Computed values

GaN, layered hexagonal, buckling suppressed by constraint, cation-site dopants Zn (8.33%) and Si (8.33%) (in-plane lattice fixed to that of wurtzite (0001) at -2% biaxial strain, one Ga40Zn4Si4N48 special quasirandom structure) was studied in r2SCAN+rVV10 (remark: the same calculation in HSE06 missed its lab check), where its computed band gap (counting any defect levels) equals 2.06 eV.
the reaction Si3H8* → SiH3SiHSiH3* + H* on Si-terminated NbSi2(10-12) precovered with 5.2 I per nm² (1.53 nm² cell) was studied in harmonic transition-state theory on RPBE//rev-vdW-DF2 (remark: the layer rearranges into a higher form than its reference, and a lower one may exist; any barrier to entering the layer is left out), where its log10 of the reaction probability per collision from the gas (300 °C, if the layer doesn't block it) equals -16.9.
Within LDA, an antiparallel bilayer of GaSe-type AlS on GaS in AbbA AccA stacking (atomic planes listed from the bottom, A/B/C for anions, layers strained to share one in-plane unit cell) (remark: not checked against measurements) is found to have an energy relative to AbbA BaaB stacking of 48.28 meV per unit cell, an interlayer spacing between the facing atomic planes of 3.705 Å and an electrostatic potential step (vacuum above minus below) of 8.5 mV.
Within r2SCAN+rVV10//rev-vdW-DF2, dissociation of adsorbed AlF3 into AlF2* and F* on Al-terminated ZrAl3(110) (D0₂₃ structure) (remark: the same calculation in rev-vdW-DF2 missed its lab check) is found to have an activation barrier from the adsorbed reactant of 0.64 eV and an energy of the transition state relative to the gas-phase reactant of -1.92 eV.